Formula  Space group  Case  Theory  Remark  Result  experiment
CoAuCu₄Sn₆  P-3m1, #164  -  TM  -  density of states within about 0.4 eV of the Fermi level 0.434 states/eV per atom  -
Cu2GaAlS4  P1  -  r2SCAN  -  formation energy -0.80 eV per atom  -
VSi₂  I4/mmm, #139  -  MGGAC  -  density of states within about 0.2 eV of the Fermi level 0.369 states/eV per atom; mean Fermi velocity 5.593 10⁵ m/s  -
V₃Rh₃Co₂  Immm, #71  -  PET-OMat-S (machine-learned potential)  -  bulk modulus 214 GPa  -
Mo2Pd2GeSi  Pmc21  -  PET-OMat-S (machine-learned potential)  without LO-TO splitting  highest zone-center phonon frequency 377 cm⁻¹  -
InBi  P4/nmm, #129  (100) in-plane biaxial strain of -3.6%  PBEsol  -  theoretical band gap 0.00 eV  -
SrIr₂Si₂  I4/mmm, #139  -1.5% uniaxial strain parallel to [100]  r2SCAN+rVV10  -  density of states within about 0.2 eV of the Fermi level 0.248 states/eV per atom  -
C15 ZrCr₂  -  under biaxial strain of +3% in the (111) plane, other dimensions fixed  r2SCAN  -  density of states within about 0.2 eV of the Fermi level 0.624 states/eV per atom; energy relative to the unstrained cell 32.60 meV/atom; mean in-plane stress, positive in tension 11.04 GPa  -
InGa3Al2N6  C222  -  PBEsol  -  bulk modulus 182 GPa  -
MoCo₅Pt₆  Immm, #71  pressurized to 2 GPa  EAM (force field)  -  volume 13.2 Å³ per atom  -
UCu₂Ge₂  P4/nmm, #129  -  PBEsol+SOC  -  density of states within about 0.2 eV of the Fermi level 1.410 states/eV per atom; largest spin moment on one atom 1.746 μB; largest orbital moment on one atom, in size 2.712 μB  UCu2Ge2 (ThCr2Si2 type, I4/mmm): ordered moment 1.6 μB (for U)
FeNi4Cd3  P4/mmm  -  r2SCAN-L  -  density of states within about 0.2 eV of the Fermi level 0.589 states/eV per atom; spin polarisation near the Fermi level -32.26 %; largest spin moment on one atom 2.976 μB  -
ordered VS₁.₅Te₀.₂₅Se₀.₂₅  P1, #1  -  rev-vdW-DF2  -  volume 18.2 Å³ per atom  -
Xe  Im-3m  at 1.5 GPa  LDA  -  theoretical band gap 5.95 eV  Xe (solid): band gap 9.3 eV (solid, at zero pressure)
SrO4  C2/c  +2.4% shear strain between [100] and [010]  r2SCAN  -  reflectance at 589 nm 87.75 %; refractive index at 589 nm 0.041; extinction coefficient at 589 nm 0.499; refractive index at 193 nm 1.584; extinction coefficient at 193 nm 0.277  -
Sr₂Os₄GeP₃  Amm2, #38  pressurized to 6 GPa  r2SCAN  -  lattice constant a 5.812 Å; lattice constant b 5.813 Å; lattice constant c 10.25 Å; density 10.56 g/cm³; mean distance to the nearest neighbour 2.501 Å; shortest distance from Os to its first shell of neighbours 2.311 Å  -
La₄BiAs₂Te  P2/m, #10  -  PET-MAD-S 1.6 (machine-learned potential)  -  bulk modulus 53 GPa  -
Fe3Co2Pt4Ni3  P2/m  -  PET-OMat-S (machine-learned potential)  -  volume 12.8 Å³ per atom  -
BeCN₂  I-42d, #122  (001) in-plane biaxial strain of +1.5%  PBEsol  -  mean electron effective mass 0.92 electron masses  -
Co2Rh3Pt2  C2/m  -  PBEsol  -  volume 13.2 Å³ per atom  -
MnGeTe₃  R-3, #148  ferromagnetic order  LDA  doubtful: it includes the strain energy of another functional's geometry  formation energy 0.01 eV per atom  -
Fe₅Co₃B₈  Cm, #8  -  r2SCAN  doubtful  volume 7.9 Å³ per atom  -
ordered YTa₀.₇₅Nb₀.₂₅O₄  C2, #5  -  LDA  -  theoretical band gap 3.59 eV  -
ZrWV2C4  C2/m  -  PBEsol  -  bulk modulus 300 GPa  -